First-principles data

At the a collision-limit estimate on ωB97M-V//PBE0-D3(BJ) level, the gas-phase reaction HfCl(NH2)3 → HfCl(NH2)2 + NH2 (remark: not checked against measurements) shows a log₁₀ of the upper-bound high-pressure-limit rate coefficient in s⁻¹ at 200 °C of -30.8, a log₁₀ of the upper-bound high-pressure-limit rate coefficient in s⁻¹ at 300 °C of -22.3 and a log₁₀ of the upper-bound high-pressure-limit rate coefficient in s⁻¹ at 400 °C of -16.3.
At the a collision-limit estimate on PBE0-D3(BJ) level, the gas-phase reaction SnMe(NH2)3 → Sn(NH2)3 + Me (remark: not checked against measurements) shows a log₁₀ of the upper-bound high-pressure-limit rate coefficient in s⁻¹ at 200 °C of -10.9, a log₁₀ of the upper-bound high-pressure-limit rate coefficient in s⁻¹ at 300 °C of -5.9 and a log₁₀ of the upper-bound high-pressure-limit rate coefficient in s⁻¹ at 400 °C of -2.3.
According to a collision-limit estimate on CCSD(T)//PBE0-D3(BJ), the gas-phase reaction Hf(OMe)4 → Hf(OMe)3 + OMe (remark: not checked against measurements) has a log₁₀ of the upper-bound high-pressure-limit rate coefficient in s⁻¹ at 200 °C of -33.7, a log₁₀ of the upper-bound high-pressure-limit rate coefficient in s⁻¹ at 300 °C of -24.0 and a log₁₀ of the upper-bound high-pressure-limit rate coefficient in s⁻¹ at 400 °C of -17.2.
At the a collision-limit estimate on ωB97M(2)//PBE0-D3(BJ) level, the gas-phase reaction [WCl5]2 → 2 WCl5 (remark: not checked against measurements; a ground state's spin is unsure; spin-orbit coupling is treated only roughly) shows a log₁₀ of the upper-bound high-pressure-limit rate coefficient in s⁻¹ at 200 °C of 10.0, a log₁₀ of the upper-bound high-pressure-limit rate coefficient in s⁻¹ at 300 °C of 11.6 and a log₁₀ of the upper-bound high-pressure-limit rate coefficient in s⁻¹ at 400 °C of 12.7.
At the a collision-limit estimate on ωB97M(2)//PBE0-D3(BJ) level, the gas-phase reaction Fe(vtms)(CO)4 → Fe(CO)4 + SiMe3(vinyl) (vtms: vinyltrimethylsilane) (remark: not checked against measurements; far from the other functionals; a ground state's spin is unsure) shows a log₁₀ of the upper-bound high-pressure-limit rate coefficient in s⁻¹ at 200 °C of -4.0, a log₁₀ of the upper-bound high-pressure-limit rate coefficient in s⁻¹ at 300 °C of 0.4 and a log₁₀ of the upper-bound high-pressure-limit rate coefficient in s⁻¹ at 400 °C of 3.5.
According to a collision-limit estimate on PBE0-D3(BJ), the gas-phase reaction GaBr3(AsH3) → GaBr3 + AsH3 (remark: not checked against measurements) has a log₁₀ of the upper-bound high-pressure-limit rate coefficient in s⁻¹ at 200 °C of 11.3, a log₁₀ of the upper-bound high-pressure-limit rate coefficient in s⁻¹ at 300 °C of 12.4 and a log₁₀ of the upper-bound high-pressure-limit rate coefficient in s⁻¹ at 400 °C of 13.1.
At the a collision-limit estimate on ωB97M-V//PBE0-D3(BJ) level, the gas-phase reaction Zr(vinyl)Cl3 → ZrCl3 + vinyl (remark: not checked against measurements) shows a log₁₀ of the upper-bound high-pressure-limit rate coefficient in s⁻¹ at 200 °C of -17.8, a log₁₀ of the upper-bound high-pressure-limit rate coefficient in s⁻¹ at 300 °C of -11.5 and a log₁₀ of the upper-bound high-pressure-limit rate coefficient in s⁻¹ at 400 °C of -7.1.
At the a collision-limit estimate on PBE0-D3(BJ) level, the gas-phase reaction SeF → Se + F (remark: not checked against measurements) shows a log₁₀ of the upper-bound high-pressure-limit rate coefficient in s⁻¹ at 200 °C of -21.1, a log₁₀ of the upper-bound high-pressure-limit rate coefficient in s⁻¹ at 300 °C of -14.7 and a log₁₀ of the upper-bound high-pressure-limit rate coefficient in s⁻¹ at 400 °C of -10.3.
At the a collision-limit estimate on r2SCAN-D4//PBE0-D3(BJ) level, the gas-phase reaction ZnH(NMe2) → Zn(NMe2) + H (remark: not checked against measurements) shows a log₁₀ of the upper-bound high-pressure-limit rate coefficient in s⁻¹ at 200 °C of -19.6, a log₁₀ of the upper-bound high-pressure-limit rate coefficient in s⁻¹ at 300 °C of -13.3 and a log₁₀ of the upper-bound high-pressure-limit rate coefficient in s⁻¹ at 400 °C of -8.8.
At the a collision-limit estimate on CCSD(T)//PBE0-D3(BJ) level, the gas-phase reaction BMe2(OPh) → BMe2 + OPh (remark: not checked against measurements) shows a log₁₀ of the upper-bound high-pressure-limit rate coefficient in s⁻¹ at 200 °C of -35.2, a log₁₀ of the upper-bound high-pressure-limit rate coefficient in s⁻¹ at 300 °C of -25.6 and a log₁₀ of the upper-bound high-pressure-limit rate coefficient in s⁻¹ at 400 °C of -18.8.
At the a collision-limit estimate on ωB97M(2)//PBE0-D3(BJ) level, the gas-phase reaction Y(NHMe)3 → Y(NHMe)2 + NHMe (remark: not checked against measurements) shows a log₁₀ of the upper-bound high-pressure-limit rate coefficient in s⁻¹ at 200 °C of -21.2, a log₁₀ of the upper-bound high-pressure-limit rate coefficient in s⁻¹ at 300 °C of -14.2 and a log₁₀ of the upper-bound high-pressure-limit rate coefficient in s⁻¹ at 400 °C of -9.3.
According to a collision-limit estimate on ωB97M(2)//PBE0-D3(BJ), the gas-phase reaction SnH(NMe2)3 → Sn(NMe2)3 + H (remark: not checked against measurements) has a log₁₀ of the upper-bound high-pressure-limit rate coefficient in s⁻¹ at 200 °C of -15.1, a log₁₀ of the upper-bound high-pressure-limit rate coefficient in s⁻¹ at 300 °C of -9.6 and a log₁₀ of the upper-bound high-pressure-limit rate coefficient in s⁻¹ at 400 °C of -5.7.
According to a collision-limit estimate on ωB97M(2)//PBE0-D3(BJ), the gas-phase reaction AuMe(PEt3) → AuMe + PEt3 (remark: not checked against measurements) has a log₁₀ of the upper-bound high-pressure-limit rate coefficient in s⁻¹ at 200 °C of -5.1, a log₁₀ of the upper-bound high-pressure-limit rate coefficient in s⁻¹ at 300 °C of -1.1 and a log₁₀ of the upper-bound high-pressure-limit rate coefficient in s⁻¹ at 400 °C of 1.8.
According to a collision-limit estimate on r2SCAN-D4//PBE0-D3(BJ), the gas-phase reaction Sn(NMe2)(OiPr)3 → Sn(NMe2)(OiPr)2 + OiPr (remark: not checked against measurements) has a log₁₀ of the upper-bound high-pressure-limit rate coefficient in s⁻¹ at 200 °C of -8.3, a log₁₀ of the upper-bound high-pressure-limit rate coefficient in s⁻¹ at 300 °C of -3.1 and a log₁₀ of the upper-bound high-pressure-limit rate coefficient in s⁻¹ at 400 °C of 0.6.
At the a collision-limit estimate on ωB97M(2)//PBE0-D3(BJ) level, the gas-phase reaction Sb(SiMe3)Cl2 → SbCl2 + SiMe3 (remark: not checked against measurements) shows a log₁₀ of the upper-bound high-pressure-limit rate coefficient in s⁻¹ at 200 °C of -8.9, a log₁₀ of the upper-bound high-pressure-limit rate coefficient in s⁻¹ at 300 °C of -4.0 and a log₁₀ of the upper-bound high-pressure-limit rate coefficient in s⁻¹ at 400 °C of -0.6.
According to a collision-limit estimate on ωB97M(2)//PBE0-D3(BJ), the gas-phase reaction WF5(OH) → WF4(OH) + F (remark: not checked against measurements) has a log₁₀ of the upper-bound high-pressure-limit rate coefficient in s⁻¹ at 200 °C of -33.5, a log₁₀ of the upper-bound high-pressure-limit rate coefficient in s⁻¹ at 300 °C of -24.7 and a log₁₀ of the upper-bound high-pressure-limit rate coefficient in s⁻¹ at 400 °C of -18.5.
At the a collision-limit estimate on PBE0-D3(BJ) level, the gas-phase reaction AsHCl2 → AsCl2 + H (remark: not checked against measurements) shows a log₁₀ of the upper-bound high-pressure-limit rate coefficient in s⁻¹ at 200 °C of -12.6, a log₁₀ of the upper-bound high-pressure-limit rate coefficient in s⁻¹ at 300 °C of -7.5 and a log₁₀ of the upper-bound high-pressure-limit rate coefficient in s⁻¹ at 400 °C of -4.0.
According to a collision-limit estimate on CCSD(T)//PBE0-D3(BJ), the gas-phase reaction InCl2(NHiPr) → InCl2 + NHiPr (remark: not checked against measurements) has a log₁₀ of the upper-bound high-pressure-limit rate coefficient in s⁻¹ at 200 °C of -10.1, a log₁₀ of the upper-bound high-pressure-limit rate coefficient in s⁻¹ at 300 °C of -4.9 and a log₁₀ of the upper-bound high-pressure-limit rate coefficient in s⁻¹ at 400 °C of -1.2.
At the a collision-limit estimate on CCSD(T)//PBE0-D3(BJ) level, the gas-phase reaction BF2Cl → BFCl + F (remark: not checked against measurements) shows a log₁₀ of the upper-bound high-pressure-limit rate coefficient in s⁻¹ at 200 °C of -59.6, a log₁₀ of the upper-bound high-pressure-limit rate coefficient in s⁻¹ at 300 °C of -46.1 and a log₁₀ of the upper-bound high-pressure-limit rate coefficient in s⁻¹ at 400 °C of -36.7.
At the a collision-limit estimate on CCSD(T)//PBE0-D3(BJ) level, the gas-phase reaction AlCl2(NHMe) → AlCl2 + NHMe (remark: not checked against measurements) shows a log₁₀ of the upper-bound high-pressure-limit rate coefficient in s⁻¹ at 200 °C of -27.2, a log₁₀ of the upper-bound high-pressure-limit rate coefficient in s⁻¹ at 300 °C of -19.2 and a log₁₀ of the upper-bound high-pressure-limit rate coefficient in s⁻¹ at 400 °C of -13.6.
At the a collision-limit estimate on r2SCAN-D4//PBE0-D3(BJ) level, the gas-phase reaction BeH2 → BeH + H (remark: not checked against measurements) shows a log₁₀ of the upper-bound high-pressure-limit rate coefficient in s⁻¹ at 200 °C of -24.4, a log₁₀ of the upper-bound high-pressure-limit rate coefficient in s⁻¹ at 300 °C of -17.2 and a log₁₀ of the upper-bound high-pressure-limit rate coefficient in s⁻¹ at 400 °C of -12.2.
At the a collision-limit estimate on PBE0-D3(BJ) level, the gas-phase reaction In(iPr-amd) → In + iPr-amd (iPr-amd: N,N'-diisopropylacetamidinato) (remark: not checked against measurements; spin-orbit coupling is treated only roughly) shows a log₁₀ of the upper-bound high-pressure-limit rate coefficient in s⁻¹ at 200 °C of -17.3, a log₁₀ of the upper-bound high-pressure-limit rate coefficient in s⁻¹ at 300 °C of -11.4 and a log₁₀ of the upper-bound high-pressure-limit rate coefficient in s⁻¹ at 400 °C of -7.2.
At the a collision-limit estimate on ωB97M(2)//PBE0-D3(BJ) level, the gas-phase reaction Mo(OiPr)6 → Mo(OiPr)5 + OiPr (remark: not checked against measurements) shows a log₁₀ of the upper-bound high-pressure-limit rate coefficient in s⁻¹ at 200 °C of -4.8, a log₁₀ of the upper-bound high-pressure-limit rate coefficient in s⁻¹ at 300 °C of -0.3 and a log₁₀ of the upper-bound high-pressure-limit rate coefficient in s⁻¹ at 400 °C of 2.9.
According to a collision-limit estimate on CCSD(T)//PBE0-D3(BJ), the gas-phase reaction Sb(SH)3 → Sb(SH)2 + SH (remark: not checked against measurements) has a log₁₀ of the upper-bound high-pressure-limit rate coefficient in s⁻¹ at 200 °C of -9.4, a log₁₀ of the upper-bound high-pressure-limit rate coefficient in s⁻¹ at 300 °C of -4.7 and a log₁₀ of the upper-bound high-pressure-limit rate coefficient in s⁻¹ at 400 °C of -1.4.
According to a collision-limit estimate on ωB97M-V//PBE0-D3(BJ), the gas-phase reaction Zr(NMe2)(OiPr)3 → Zr(OiPr)3 + NMe2 (remark: not checked against measurements) has a log₁₀ of the upper-bound high-pressure-limit rate coefficient in s⁻¹ at 200 °C of -18.6, a log₁₀ of the upper-bound high-pressure-limit rate coefficient in s⁻¹ at 300 °C of -11.7 and a log₁₀ of the upper-bound high-pressure-limit rate coefficient in s⁻¹ at 400 °C of -6.9.
According to a collision-limit estimate on ωB97M-V//PBE0-D3(BJ), the gas-phase reaction BiH2(OtBu) → BiH2 + OtBu (remark: not checked against measurements) has a log₁₀ of the upper-bound high-pressure-limit rate coefficient in s⁻¹ at 200 °C of -6.5, a log₁₀ of the upper-bound high-pressure-limit rate coefficient in s⁻¹ at 300 °C of -2.2 and a log₁₀ of the upper-bound high-pressure-limit rate coefficient in s⁻¹ at 400 °C of 0.8.
According to a collision-limit estimate on CCSD(T)//PBE0-D3(BJ), the gas-phase reaction HfCl3(NH2) → HfCl3 + NH2 (remark: not checked against measurements) has a log₁₀ of the upper-bound high-pressure-limit rate coefficient in s⁻¹ at 200 °C of -31.9, a log₁₀ of the upper-bound high-pressure-limit rate coefficient in s⁻¹ at 300 °C of -23.4 and a log₁₀ of the upper-bound high-pressure-limit rate coefficient in s⁻¹ at 400 °C of -17.4.
According to a collision-limit estimate on ωB97M(2)//PBE0-D3(BJ), the gas-phase reaction [GaCl2(OiPr)]2 → 2 GaCl2(OiPr) (remark: not checked against measurements) has a log₁₀ of the upper-bound high-pressure-limit rate coefficient in s⁻¹ at 200 °C of -5.1, a log₁₀ of the upper-bound high-pressure-limit rate coefficient in s⁻¹ at 300 °C of -0.5 and a log₁₀ of the upper-bound high-pressure-limit rate coefficient in s⁻¹ at 400 °C of 2.7.
At the a collision-limit estimate on ωB97M(2)//PBE0-D3(BJ) level, the gas-phase reaction InH2I → InH2 + I (remark: not checked against measurements) shows a log₁₀ of the upper-bound high-pressure-limit rate coefficient in s⁻¹ at 200 °C of -17.3, a log₁₀ of the upper-bound high-pressure-limit rate coefficient in s⁻¹ at 300 °C of -11.6 and a log₁₀ of the upper-bound high-pressure-limit rate coefficient in s⁻¹ at 400 °C of -7.5.
At the a collision-limit estimate on PBE0-D3(BJ) level, the gas-phase reaction MoH4 → MoH3 + H (remark: not checked against measurements) shows a log₁₀ of the upper-bound high-pressure-limit rate coefficient in s⁻¹ at 200 °C of -8.7, a log₁₀ of the upper-bound high-pressure-limit rate coefficient in s⁻¹ at 300 °C of -4.2 and a log₁₀ of the upper-bound high-pressure-limit rate coefficient in s⁻¹ at 400 °C of -1.0.
According to a collision-limit estimate on CCSD(T)//PBE0-D3(BJ), the gas-phase reaction Sn(tBu)Cl3 → SnCl3 + tBu (remark: not checked against measurements) has a log₁₀ of the upper-bound high-pressure-limit rate coefficient in s⁻¹ at 200 °C of -9.3, a log₁₀ of the upper-bound high-pressure-limit rate coefficient in s⁻¹ at 300 °C of -4.1 and a log₁₀ of the upper-bound high-pressure-limit rate coefficient in s⁻¹ at 400 °C of -0.4.
According to a collision-limit estimate on ωB97M-V//PBE0-D3(BJ), the gas-phase reaction YCl3(NHMe2) → YCl3 + HNMe2 (remark: not checked against measurements) has a log₁₀ of the upper-bound high-pressure-limit rate coefficient in s⁻¹ at 200 °C of 0.2, a log₁₀ of the upper-bound high-pressure-limit rate coefficient in s⁻¹ at 300 °C of 3.4 and a log₁₀ of the upper-bound high-pressure-limit rate coefficient in s⁻¹ at 400 °C of 5.6.